Calculations on Ba2Ag(PO4)2 (#12) with r²SCAN yield a K/G of 2.57, a longitudinal acoustic velocity of 4.65 km s⁻¹, a S-wave velocity VS of 2.35 km s⁻¹, a vm of 2.64 km s⁻¹, a TD of 307 K and a minimal lattice thermal conductivity (k_min) of 0.80 W/(m K).

With r²SCAN, we obtain for Pt3Ge (#12) (remark: metallic, and in good metals electrons carry most of the heat) a K/G of 4.12, a longitudinal acoustic velocity of 3.97 km s⁻¹, a S-wave velocity VS of 1.70 km s⁻¹, a vm of 1.92 km s⁻¹, a TD of 230 K and a minimal lattice thermal conductivity (k_min) of 0.66 W/(m K).

Calculations on BaBiO2F (P21/m) with r²SCAN yield a K/G of 2.19, a longitudinal acoustic velocity of 3.01 km s⁻¹, a S-wave velocity VS of 1.61 km s⁻¹, a vm of 1.79 km s⁻¹, a TD of 191 K and a minimal lattice thermal conductivity (k_min) of 0.44 W/(m K).

With r²SCAN, we obtain for YFe2SiC (#63) (remark: metallic, and in good metals electrons carry most of the heat) a K/G of 1.71, a longitudinal acoustic velocity of 6.55 km s⁻¹, a S-wave velocity VS of 3.75 km s⁻¹, a vm of 4.17 km s⁻¹, a TD of 521 K and a minimal lattice thermal conductivity (k_min) of 1.4 W/(m K).

With r²SCAN, we obtain for TaNbB (#63) (remark: metallic, and in good metals electrons carry most of the heat) a K/G of 1.67, a longitudinal acoustic velocity of 6.10 km s⁻¹, a S-wave velocity VS of 3.52 km s⁻¹, a vm of 3.91 km s⁻¹, a TD of 487 K and a minimal lattice thermal conductivity (k_min) of 1.3 W/(m K).

With r²SCAN, we obtain for Y4N2S3 (#12) a K/G of 1.77, a longitudinal acoustic velocity of 5.96 km s⁻¹, a S-wave velocity VS of 3.38 km s⁻¹, a vm of 3.76 km s⁻¹, a TD of 404 K and a minimal lattice thermal conductivity (k_min) of 0.92 W/(m K).

With r²SCAN, we obtain for Sr2ZnIn (#225) (remark: metallic, and in good metals electrons carry most of the heat) a K/G of 1.65, a longitudinal acoustic velocity of 3.40 km s⁻¹, a S-wave velocity VS of 1.97 km s⁻¹, a vm of 2.19 km s⁻¹, a TD of 206 K and a minimal lattice thermal conductivity (k_min) of 0.41 W/(m K).

With r2SCAN+rVV10, we obtain for TaNbS4 (#6) a K/G of 1.64, a longitudinal acoustic velocity of 4.09 km s⁻¹, a S-wave velocity VS of 2.37 km s⁻¹, a vm of 2.63 km s⁻¹, a TD of 290 K and a minimal lattice thermal conductivity (k_min) of 0.67 W/(m K).

Calculations on Sc2PdPt3Si4 (P-4m2) with r²SCAN (remark: metallic, and in good metals electrons carry most of the heat) yield a K/G of 5.01, a longitudinal acoustic velocity of 4.78 km s⁻¹, a S-wave velocity VS of 1.90 km s⁻¹, a vm of 2.15 km s⁻¹, a TD of 253 K and a minimal lattice thermal conductivity (k_min) of 0.74 W/(m K).

Calculations on La5Cu2Ge (I4/mcm) with r²SCAN (remark: metallic, and in good metals electrons carry most of the heat) yield a K/G of 2.79, a longitudinal acoustic velocity of 3.14 km s⁻¹, a S-wave velocity VS of 1.55 km s⁻¹, a vm of 1.74 km s⁻¹, a TD of 171 K and a minimal lattice thermal conductivity (k_min) of 0.38 W/(m K).

Calculations on C10H18CaCl2N2O4 (#14) with r2SCAN+rVV10 yield a K/G of 2.60, a longitudinal acoustic velocity of 4.46 km s⁻¹, a S-wave velocity VS of 2.25 km s⁻¹, a vm of 2.52 km s⁻¹, a TD of 357 K and a minimal lattice thermal conductivity (k_min) of 1.1 W/(m K).

Calculations on CuCo3Sn2S8 (#44) with r²SCAN (remark: metallic, and in good metals electrons carry most of the heat) yield a K/G of 1.81, a longitudinal acoustic velocity of 5.64 km s⁻¹, a S-wave velocity VS of 3.18 km s⁻¹, a vm of 3.54 km s⁻¹, a TD of 404 K and a minimal lattice thermal conductivity (k_min) of 0.98 W/(m K).